DFT results

SOGGA gives KNa₂POS₃ (space group Cm) (P = 1.5 GPa) a theoretical energy band gap of 3.1 eV.
TASK gives ZnMoN₂ (space group P6₃/mmc) (biaxially strained by +0.5% in the (0001) plane) a theoretical min. direct gap of 1.877 eV.
DFT-r2SCAN gives sodium antimonite (NaSbO₂) (space group C2/c) a ΔE_f of -1.6 eV/atom.
DFT-PBEsol predicts that Ga₃PAs₂ (space group P6₃mc) (remark: without LO-TO splitting) has a highest optical phonon frequency at Γ of 367 cm-1.
HSEsol gives Sn8PbGe (space group P4/m) a V/N of 26 Å3/atom.
DFT-r2SCAN gives SnSi₄C₃Ge₂ (space group Cm) a cell parameter a of 11.27 Å, a b-axis lattice constant of 3.467 Å, a c-axis length of 8.665 Å, a calculated density of 4.571 g/cm³, a mean nearest-neighbour distance of 2.016 Å and a lattice angle β of the conventional cell of 117.8 deg.
WC predicts that NiAl2 (space group I4/mcm) has a V/N of 14 Å3/atom.
DFT-r2SCAN gives CsLi2BiBr6 (space group R-3) (+1% biaxial strain in the (10-10) plane) (remark: without LO-TO splitting) a highest optical phonon frequency at Γ of 244 cm-1.
DFT-PBEsol predicts that Ba₂AuAs (space group Fm3̄m) has a frequency of the lowest Γ-point optical mode (negative values denote imaginary frequencies) of 55.70 cm-1.
HISS gives Cu₂ZnHfS₂Te₂ (space group Fmm2) (P = 4 GPa) a V/N of 23 Å3/atom.
GW (G0W0 from HSE06) gives Ca₄LaB₃O₁₀ (space group Cm) (P = 2.5 GPa) a theoretical min. direct gap of 7.038 eV.
DFT-r2SCAN predicts that titanium diselenide (TiSe₂) (space group Pbcn) (biaxially strained by -2.4% in the (001) plane) has a frequency of the lowest Γ-point optical mode (negative values denote imaginary frequencies) of 73.68 cm-1.
DFT-PBEsol gives Co₄P₄SeS₃ (space group R3) a V/N of 13 Å3/atom.
DFT-r2SCAN gives Pt₂PdB (space group Imma) a ΔE_f of -0.2 eV/atom.
DFT-HSE06 gives HfTi₂Cr (space group Immm) a theoretical energy band gap of 0.0 eV.
AM05 gives Zr₃In (space group P6₃/mmc) an electronic DOS in a window of about ±0.2 eV centered on the Fermi energy of 0.958 states/eV per atom.
PET-OMAD-S (machine-learned potential) gives scandium trialuminide (ScAl₃) (space group R3̄m) a V/N of 17 Å3/atom.
DFT-r2SCAN predicts that TlPN2 (space group Fd-3m) has a V/N of 13 Å3/atom.
DFT-r2SCAN gives Cd2SnPbBi4 (space group I-4) a calculated density of 7.370 g/cm³, a mean nearest-neighbour distance of 2.919 Å, a cell parameter a of 6.792 Å, a c-axis length of 13.55 Å, an average distance between Sn and its 4 nearest neighbours of 2.930 Å and an average distance between Pb and its 4 nearest neighbours of 3.015 Å.
GW (G0W0 from HSE06) gives Mg2Hg2Se3Te (space group P3m1) (+2% biaxial strain in the (0001) plane, other dimensions held) a theoretical min. direct gap of 0.961 eV.
SCAN+rVV10 predicts that ZrTiS₄ (space group P1̄) has a V/N of 19 Å3/atom.
DFT-PBEsol gives Hf₂TiCoV₄Ge₄ (space group Amm2) an electronic DOS in a window of about ±0.4 eV centered on the Fermi energy of 0.743 states/eV per atom.
DFT-r2SCAN predicts that Cu2InGaSe4 (space group I-4) has a cell parameter a of 5.702 Å, a c-axis length of 11.40 Å, a calculated density of 5.622 g/cm³, a mean nearest-neighbour distance of 2.441 Å, a shortest Ga–neighbor distance in the first coordination shell of 2.440 Å and a longest Ga bond length in the first coordination shell of 2.440 Å.
PET-OMAD-S (machine-learned potential) predicts that Zr2TaRu6In3 (space group Cmmm) has a ΔE_f of -0.4 eV/atom.
DFT-HSE06 gives FrYSe2 (space group R-3m) (-1.6% uniaxial strain along [11-20]) (remark: without LO-TO splitting) a highest optical phonon frequency at Γ of 206 cm-1.
DFT (LDA) predicts that CuAgCdGeTe₄ (space group I4̄) has an isotropic aggregate V_S of 1.655 km/s and a θ_D from the mean sound velocity of 180.0 K.
PBEsol+DMFT gives Sc₂Rh₂Zn (space group Immm) a largest paramagnetic-state d-shell local moment at long times of 0.000 Bohr magnetons, a maximum equal-time d-shell moment of 1.129 Bohr magnetons and a quasiparticle mass enhancement of 1.029.
DFT-PBEsol gives Ca₂AlTaO₆ (space group Fm3̄m) a bulk modulus K of 188 GPa.
DFT-r2SCAN predicts that MgPtZnIn (space group F4̄3m) has a V/N of 17 Å3/atom.
DFT-HSE06 predicts that YZrZn₂ (space group P4/mmm) has an electronic DOS in a window of about ±0.4 eV centered on the Fermi energy of 0.539 states/eV per atom.
DFT (LDA) gives CaAuSb (space group P6₃mc) a frequency of the lowest Γ-point optical mode (negative values denote imaginary frequencies) of 57.30 cm-1.
DFT-r2SCAN gives HfPdNi₂Ge₂ (space group P4mm) (biaxially strained by +2% in the (001) plane) a perpendicular strain ε_⊥ along the (001) normal of -2.373 %.